When Ag(110) on top of Li₂CN₂(101) is calculated with r2SCAN+rVV10 with HSE06 band edges (remark: this method failed a lab check: a barrier's change between two metals on one substrate), the ΦBn is 2.65 eV and the ΦBp is 2.27 eV.